[HSE06] ordered Ga0.25Al0.75P (P-43m), Ba_Al center, atomically ordered alloy: shortest Ba–P separation, defect charge -1 = 2.87 angstrom, magnitude of the Ba displacement from its lattice site for defect charge -1 = 0.36 angstrom